1. p(2×2) asymmetric-dimer phase of bare Si(100), band of the C-H stretch of CH3 bonded to N (one mode per cell) at the reacting site after the step Hf(NEtMe)4 → Hf(NEtMe)3* + NEtMe*, 1.2 nm² surface cell: r2SCAN+rVV10 (remark: not checked against measurements; this method's intensities are noisy on Si and Ge, and weak ones by twofold or more; the product may have lower forms) integrated IR absorption intensity per cell, polarised along the surface normal 8.3 km/mol
2. low-density amorphous structure of InGaZnO4 at 4.75 grams per cubic centimetre, Ga atom (bonded to 4 O; 2.32 Å from the defect) at interstitial H (charge -1; as a hydroxyl; nearest metals Zn at 2.3 Å, Ga at 2.3 Å, In at 2.6 Å, In at 2.8 Å and In at 2.8 Å): r2SCAN (remark: not checked against measurements; a learned potential made the glass; it may ionize in a larger cell; metals trap two of the electrons, and in HSE06 such forms are almost never as stable as charge +1; includes a lasting rearrangement of the glass; without the cell's charged background, about 0.2 eV higher per unit of positive charge; with the core hole its sign may differ) initial-state contribution to the Ga 1s binding energy shift from the average over Ga atoms in the defect-free film -0.14 eV, Ga 1s binding energy shift in the initial-state approximation, relative to the same atom without the defect -0.07 eV